According to transition-state theory on CCSD(T)//PBE0-D3(BJ), the gas-phase reaction PH2(OEt) → PH2(OH) + C2H4 (remark: not checked against measurements) has a log10 of the high-pressure rate constant in s⁻¹ (200 °C) of -15.9, a log10 of the high-pressure rate constant in s⁻¹ (300 °C) of -10.7 and a log10 of the high-pressure rate constant in s⁻¹ (400 °C) of -7.0.

According to ωB97M-V//r2SCAN+rVV10, the reaction F* + HfCp(NMe2)3 → NMe2* + Hf(C5H5)F(NMe2)2 (HfCp(NMe2)3 = (cyclopentadienyl)tris(dimethylamido)hafnium) on amorphous SiO2 with 4.1 F per nm² (1.45 nm² cell) (remark: not checked against measurements; one patch of a glass that a learned potential made; the slab has a lower form) has a reaction energy (from the separated reactants to the adsorbed products) of -1.36 eV, a reaction energy (from the separated reactants to the separated products) of -0.67 eV and a desorption energy of the gaseous product of 0.69 eV.

At the PBEsol + transition-state theory with r2SCAN vibrations level, TaSi<sub>2</sub> (tantalum silicide) in P6<sub>2</sub>22 (off-stoichiometric, +0.2 at.% Si) (remark: the same calculation in r2SCAN missed its lab check on diffusion in compounds; a lower path may exist) shows a Arrhenius activation energy at 300 °C of the net-transport (not tracer) diffusivity of whole formula units (along c) of 4.51 eV, a log10 of the net-transport (not tracer) diffusivity of whole formula units in cm²/s at 100 °C (along c) of -64.4, a log10 of the net-transport (not tracer) diffusivity of whole formula units in cm²/s at 300 °C (along c) of -43.0 and a log10 of the net-transport (not tracer) diffusivity of whole formula units in cm²/s at 400 °C (along c) of -37.1.

At the DFT (LDA) level, a bilayer of WSSe (Se-W-S from the bottom) on WSe2 sliding from AbA BaB to AbA CbC stacking (sites labeled bottom to top, uppercase for anions and lowercase for cations, strained to the same lattice parameter) (remark: not checked against measurements; the LDA lacks long-range dispersion) shows an interlayer binding energy (in AbA BaB stacking) of 13.54 meV/Å².